Calculated properties

When a 4-atom Pt cluster on θ-TaN(0001), with a full layer of NH in the places of the next N (lowest flat-lying form) is calculated with PBEsol (remark: a lower flat form between the capping groups may have been missed; an idealized termination), the shortest Pt-Pt internuclear distance in the cluster is 2.45 Å, the minimum distance to surface H atoms is 2.00 Å, the cluster charge by Bader (QTAIM) partitioning is -0.59 e, the net Hirshfeld spin moment of the cluster is 1.6 μ_B and the cluster–support adhesion energy, E_adh (gas-phase cluster fixed in the adsorbed geometry as reference, positive for binding) is 1.71 eV.